Crystal	Case	Functional	Remark	Result
bare Rh(111) substrate	ordered monolayer of the thiol C7H8S (R-SH → RS* + ½ H2, R = benzyl), 4.02 molecules per square nanometre, with 2 in the computational cell	BEEF-vdW on rev-vdW-DF2 geometries	not checked against measurements	energy change per molecule on reaction of the gas with the uncoated surface (negative if energy is released) -1.86 eV; work function Φ of the uncoated substrate 5.36 eV
pristine (110) surface of rutile SnO₂	ordered monolayer of the phosphonic acid C11H25O3P (R-PO(OH)2 → RPO3H* + H*, R = undecyl, H* on a surface anion), 2.33 molecules per square nanometre, with 1 in the computational cell	BEEF-vdW on rev-vdW-DF2 geometries	not checked against measurements; sensitive to the slab's thickness; protons moved, so the layer isn't quite the equation's product	energy change per molecule on reaction of the gas with the uncoated surface (negative if energy is released) -3.76 eV
bare Ni(111)	ordered monolayer of the alcohol C10H5F17O (R-OH → RO* + ½ H2, R = 1H,1H,2H,2H-perfluorodecyl), 2.4 molecules per nm², 1 per cell	rev-vdW-DF2	not checked against measurements	energy change per molecule on reaction of the gas with the uncoated surface (negative if energy is released) -1.28 eV; ΔE_rxn per unit area (vs uncoated surface + gas, negative if exothermic) -3.1 eV/nm²; work function Φ of the uncoated substrate 5.37 eV
(111)-oriented germanium passivated with one hydrogen atom on each topmost atom	ordered monolayer of the alkene C6H12 (Ge-H* + R-CH=CH2 → Ge-CH2CH2R*, R = butyl), 3.61 molecules per square nanometre, with 1 in the computational cell	rev-vdW-DF2	not checked against measurements	energy change per molecule on reaction of the gas with the uncoated surface (negative if energy is released) -1.58 eV; ΔE_rxn per unit area (vs uncoated surface + gas, negative if exothermic) -5.7 eV/nm²
bare (110)-oriented RuAl surface	ordered monolayer of the thiol C6H6S (R-SH → RS* + ½ H2, R = phenyl), 3.19 molecules per square nanometre, with 2 in the computational cell	r2SCAN+rVV10 on rev-vdW-DF2 geometries	not checked against measurements; r2SCAN+rVV10's magnetism here may be an artefact; a ring has leant over, and binds through its carbons	energy change per molecule on reaction of the gas with the uncoated surface (negative if energy is released) -2.97 eV
clean wurtzite ZnO(101̄0)	ordered monolayer of the alcohol C8H18O (R-OH → RO* + H*, R = octyl, H* on a surface anion), 2.98 molecules per square nanometre, with 1 in the computational cell	optB88-vdW on rev-vdW-DF2 geometries	not checked against measurements	energy change per molecule on reaction of the gas with the uncoated surface (negative if energy is released) -2.28 eV
Si(111), with one OH on each top Si atom	ordered monolayer of the aminosilane C10H17NSi (O-H* + R-SiMe2(NMe2) → O-SiMe2R* + HNMe2, R = phenyl), 2.61 molecules per nm², 2 per cell	r2SCAN+rVV10 on rev-vdW-DF2 geometries	not checked against measurements	energy change per molecule on reaction of the gas with the uncoated surface (negative if energy is released) -0.97 eV
bare (101̄0)-oriented AlN surface	ordered monolayer of the amine C10H6F17N (R-NH2 → RNH2*, R = 1H,1H,2H,2H-perfluorodecyl), 3.24 molecules per square nanometre, with 1 in the computational cell	optB88-vdW on rev-vdW-DF2 geometries	not checked against measurements; protons moved, so the layer isn't quite the equation's product	energy change per molecule on reaction of the gas with the uncoated surface (negative if energy is released) -3.80 eV
bare Ta(110)	ordered monolayer of the thiol C7H8S (R-SH → RS* + ½ H2, R = benzyl), 5.21 molecules per nm², 2 per cell	optB88-vdW on rev-vdW-DF2 geometries	not checked against measurements	energy change per molecule on reaction of the gas with the uncoated surface (negative if energy is released) -2.92 eV
bare Ru(101̄0) substrate	ordered monolayer of the phosphonic acid C4H11O3P (R-PO(OH)2 → RPO3H* + ½ H2, R = butyl), 4.36 molecules per square nanometre, with 1 in the computational cell	r2SCAN+rVV10 on rev-vdW-DF2 geometries	not checked against measurements	energy change per molecule on reaction of the gas with the uncoated surface (negative if energy is released) -2.85 eV; work function Φ of the uncoated substrate 4.84 eV
bare (101̄0)-oriented GaN surface	ordered monolayer of the sulfonic acid C18H38O3S (R-SO3H → RSO3* + H*, R = octadecyl, H* on a surface anion), 2.43 molecules per square nanometre, with 2 in the computational cell	BEEF-vdW on rev-vdW-DF2 geometries	not checked against measurements	energy change per molecule on reaction of the gas with the uncoated surface (negative if energy is released) -4.67 eV
bare CoSi2(111), ending in a Si-Co-Si trilayer	ordered monolayer of the amine C12H27N (R-NH2 → RNH2*, R = dodecyl), 4.1 molecules per square nanometre, with 2 in the computational cell	BEEF-vdW on rev-vdW-DF2 geometries	not checked against measurements; not every molecule is bonded to the surface	energy change per molecule on reaction of the gas with the uncoated surface (negative if energy is released) -1.34 eV
bare (100)-oriented ZrN surface	ordered monolayer of the phosphonic acid C8H19O3P (R-PO(OH)2 → RPO3H* + ½ H2, R = octyl), 4.77 molecules per square nanometre, with 1 in the computational cell	optB88-vdW on rev-vdW-DF2 geometries	not checked against measurements	energy change per molecule on reaction of the gas with the uncoated surface (negative if energy is released) -4.96 eV
bare Cu(100) substrate	ordered monolayer of the phosphonic acid C11H23O3P (R-PO(OH)2 → RPO3H* + ½ H2, R = undec-10-enyl), 5.26 molecules per square nanometre, with 2 in the computational cell	optB88-vdW on rev-vdW-DF2 geometries	not checked against measurements; a proton has passed between the heads, so the equation gives their average form	energy change per molecule on reaction of the gas with the uncoated surface (negative if energy is released) -2.97 eV
bare Au(111) substrate	ordered monolayer of the sulfonic acid C10H5F17O3S (R-SO3H → RSO3* + ½ H2, R = 1H,1H,2H,2H-perfluorodecyl), 2.75 molecules per square nanometre, with 1 in the computational cell	r2SCAN+rVV10 on rev-vdW-DF2 geometries	not checked against measurements; without the herringbone reconstruction	energy change per molecule on reaction of the gas with the uncoated surface (negative if energy is released) -1.12 eV; work function Φ of the uncoated substrate 5.28 eV
bare Pt(111) substrate	ordered monolayer of the phosphonic acid C11H26NO3P (R-PO(OH)2 → RPO3H* + ½ H2, R = 11-aminoundecyl), 5 molecules per square nanometre, with 1 in the computational cell	rev-vdW-DF2	not checked against measurements; includes a rearrangement of the surface	energy change per molecule on reaction of the gas with the uncoated surface (negative if energy is released) -1.73 eV; ΔE_rxn per unit area (vs uncoated surface + gas, negative if exothermic) -8.6 eV/nm²
pristine (110) surface of rutile TiO₂	ordered monolayer of the amine C12H27N (R-NH2 → RNH2*, R = dodecyl), 3.49 molecules per square nanometre, with 2 in the computational cell	rev-vdW-DF2	not checked against measurements; sensitive to the slab's thickness	energy change per molecule on reaction of the gas with the uncoated surface (negative if energy is released) -2.09 eV; ΔE_rxn per unit area (vs uncoated surface + gas, negative if exothermic) -7.3 eV/nm²
bare (110)-oriented RuO₂ surface	ordered monolayer of the carboxylic acid C7H6O2 (R-COOH → RCOO* + H*, R = phenyl, H* on a surface anion), 5.1 molecules per square nanometre, with 2 in the computational cell	BEEF-vdW on rev-vdW-DF2 geometries	not checked against measurements; r2SCAN+rVV10's magnetism here may be an artefact; not every molecule is bonded to the surface; protons moved, so the layer isn't quite the equation's product; without spin, though the layer may be magnetic	energy change per molecule on reaction of the gas with the uncoated surface (negative if energy is released) -1.66 eV
hydroxylated monoclinic-phase HfO₂ (1̄11) bearing 2.3/nm² terminal OH and 2.3/nm² bridging OH	ordered monolayer of the silanetriol C8H20O3Si (O-H* + R-Si(OH)3 → O-Si(OH)2R* + H2O, R = octyl), 2.29 molecules per square nanometre, with 1 in the computational cell	optB88-vdW on rev-vdW-DF2 geometries	not checked against measurements; the silanes aren't cross-linked; protons moved, so the layer isn't quite the equation's product; includes a rearrangement of the surface	energy change per molecule on reaction of the gas with the uncoated surface (negative if energy is released) -2.46 eV
bare Re(0001) substrate	ordered monolayer of the thiol C12H26S (R-SH → RS* + ½ H2, R = dodecyl), 4.36 molecules per square nanometre, with 2 in the computational cell	rev-vdW-DF2	not checked against measurements	energy change per molecule on reaction of the gas with the uncoated surface (negative if energy is released) -3.04 eV; ΔE_rxn per unit area (vs uncoated surface + gas, negative if exothermic) -13.2 eV/nm²; work function Φ of the uncoated substrate 5.29 eV
bare Ag(111) substrate	ordered monolayer of the alkyne C8H6 (R-C≡CH → RCC* + ½ H2, R = phenyl), 4.63 molecules per square nanometre, with 2 in the computational cell	r2SCAN+rVV10 on rev-vdW-DF2 geometries	not checked against measurements	energy change per molecule on reaction of the gas with the uncoated surface (negative if energy is released) -0.62 eV; work function Φ of the uncoated substrate 4.53 eV
bare (110)-oriented NiAl surface	ordered monolayer of the alcohol C8H18O (R-OH → RO* + ½ H2, R = octyl), 3.46 molecules per square nanometre, with 2 in the computational cell	optB88-vdW on rev-vdW-DF2 geometries	not checked against measurements	energy change per molecule on reaction of the gas with the uncoated surface (negative if energy is released) -1.81 eV
bare Co(0001)	ordered monolayer of the phosphonic acid C12H24F3O3P (R-PO(OH)2 → RPO3H* + ½ H2, R = 12,12,12-trifluorododecyl), 3.17 molecules per nm², 1 per cell	rev-vdW-DF2	not checked against measurements	energy change per molecule on reaction of the gas with the uncoated surface (negative if energy is released) -2.54 eV; ΔE_rxn per unit area (vs uncoated surface + gas, negative if exothermic) -8.1 eV/nm²; work function Φ of the uncoated substrate 5.22 eV
bare tetragonal SrTiO3(001), TiO2-ended	ordered monolayer of C6H6O (R-OH → RO* + H*, R = phenyl, H* on a surface anion), 2.2 molecules per square nanometre, with 2 in the computational cell	rev-vdW-DF2	not checked against measurements	energy change per molecule on reaction of the gas with the uncoated surface (negative if energy is released) -1.86 eV; ΔE_rxn per unit area (vs uncoated surface + gas, negative if exothermic) -4.1 eV/nm²